DFT results

Within r²SCAN+U, monoclinic MnCmTeO6 [C2/c] is found to have a magnitude of the spin contribution to the manganese magnetic moment in the presence of SOC of 3.37 μB and a size of the spin moment μ_S per curium atom with spin-orbit interaction included of 6.25 μB.
Within r²SCAN, Ra2Ag5AmS6 [C2/m] is found to have a magnitude of the spin contribution to the americium magnetic moment in the presence of SOC of 5.69 μB and a spin contribution to the total magnetic moment with SOC of 5.84 μB per formula unit.
Within r²SCAN, Ca2BiIrO6 [P21/c] is found to have a magnitude of the spin contribution to the iridium magnetic moment in the presence of SOC of 0.64 μB.
Within r²SCAN, monoclinic VPt8Ga2 [C2/m] is found to have a magnitude of the spin contribution to the vanadium magnetic moment in the presence of SOC of 1.24 μB.
Within r²SCAN+U, rhombohedral Cs2U3MoO12 [R-3m] is found to have a magnitude of the spin contribution to the molybdenum magnetic moment in the presence of SOC of 1.03 μB and a spin contribution to the total magnetic moment with SOC of 1.96 μB per formula unit.
rhombohedral CrTe2F [R-3m] was studied in r²SCAN+rVV10, where its magnitude of the spin contribution to the chromium magnetic moment in the presence of SOC equals 3.13 μB and its spin contribution to the total magnetic moment with SOC equals 2.98 μB per formula unit.
Within r²SCAN, rhombohedral K3CaIrO6 [R-3c] is found to have a magnitude of the spin contribution to the iridium magnetic moment in the presence of SOC of 0.69 μB and a spin contribution to the total magnetic moment with SOC of 1.85 μB per formula unit.
monoclinic Na2Cr2VTe6 [C2/m] was studied in r²SCAN+rVV10, where its magnitude of the spin contribution to the chromium magnetic moment in the presence of SOC equals 3.14 μB, its magnitude of the spin contribution to the vanadium magnetic moment in the presence of SOC equals 1.99 μB and its spin contribution to the total magnetic moment with SOC equals 7.77 μB per formula unit.
Within r²SCAN+rVV10, rhombohedral UHI2 [R3m] is found to have a magnitude of the spin contribution to the uranium magnetic moment in the presence of SOC of 2.24 μB.
Within r²SCAN, monoclinic K2Ni2NpSe4 [C2/m] is found to have a magnitude of the spin contribution to the nickel magnetic moment in the presence of SOC of 1.07 μB, a magnitude of the spin contribution to the neptunium magnetic moment in the presence of SOC of 3.29 μB and a spin contribution to the total magnetic moment with SOC of 0.89 μB per formula unit.
trigonal AcCoRhO6 [P312] was studied in r²SCAN+U, where its magnitude of the spin contribution to the cobalt magnetic moment in the presence of SOC equals 0.19 μB, its magnitude of the spin contribution to the rhodium magnetic moment in the presence of SOC equals 1.04 μB and its magnitude of the spin contribution to the oxygen magnetic moment in the presence of SOC equals 0.20 μB.
Ce2I3Cl3 [P-6] was studied in r²SCAN+U, where its magnitude of the spin contribution to the cerium magnetic moment in the presence of SOC equals 0.99 μB and its spin contribution to the total magnetic moment with SOC equals 1.98 μB per formula unit.
Within r²SCAN+rVV10, C10H10Cl6N2Os [Ibam] is found to have a magnitude of the spin contribution to the osmium magnetic moment in the presence of SOC of 1.10 μB.
Within r²SCAN, cubic NaEuIrH6 [F-43m] is found to have a magnitude of the spin contribution to the europium magnetic moment in the presence of SOC of 6.72 μB and a spin contribution to the total magnetic moment with SOC of 6.98 μB per formula unit.
Within r²SCAN+U, CoFeAm2O6 [P21/c] is found to have a magnitude of the spin contribution to the iron magnetic moment in the presence of SOC of 3.87 μB, a magnitude of the spin contribution to the americium magnetic moment in the presence of SOC of 5.22 μB and a spin contribution to the total magnetic moment with SOC of 6.69 μB per formula unit.
CaY2PuN4 [P2/m] was studied in r²SCAN, where its magnitude of the spin contribution to the plutonium magnetic moment in the presence of SOC equals 3.48 μB and its spin contribution to the total magnetic moment with SOC equals 3.86 μB per formula unit.